{"formula": "rocksalt indium nitride", "sg": "No. 225", "case": "(110)-oriented surface, 6.6 Å slab", "xc": "DFT-PBEsol", "electron work function [eV]": 4.46}
{"formula": "FeGa2F9", "sg": "No. 164", "xc": "PET-OMat-S (machine-learned potential)", "C44 [GPa]": 82.72, "highest phonon frequency at q = 0 for the cell used in the calculation [cm⁻¹]": 657.5}